First-principles data

[HSE03] CdSe, (10-10)-oriented film, approximately 11 Å thick, with Te on the outermost Se sites: electron affinity = 3.90 eV
[PBEsol] CdHgSSe (11-20) (R3m, #160), 8.5 Å thick film: electron affinity = 4.63 eV
[PBE] K4NaCl5 (11-20) (R-3m, #166), 6.6 Å thick film: electron affinity = 1.64 eV
[revPBE] Ga5AsSb4 (100) (I-4m2, #119), 8.7 Å thick film: electron affinity = 3.81 eV
[r2SCAN+rVV10] InGaSe2 (Cm, #8), two-dimensional crystal, 4 layers thick (remark: doubtful): electron affinity = 3.97 eV
[r2SCAN] AlTaO4 (P2/c), (001) surface, 4.9 Å film: electron affinity = 3.87 eV
[LDA] SiSn (100) (Pmm2, #25), H-terminated 14.9 Å slab: electron affinity = 3.82 eV
[LDA] AlBN2 (11-20) (R3m, #160), 7.2 Å thick film: electron affinity = 3.22 eV
[HSE06@PBE] GaAlN2 (100) (Pmn21, #31), 4.8 Å thick film: electron affinity = 3.59 eV
[RPBE] TiGeO4 (100) (Cmmm, #65), 6.4 Å thick film: electron affinity = 4.92 eV
[RPBE] MoTe2, two-dimensional crystal: electron affinity = 3.56 eV
[r2SCAN] In2TeSe (R3m, #160), two-dimensional crystal, 1-layer-thick film (remark: doubtful): electron affinity = 4.03 eV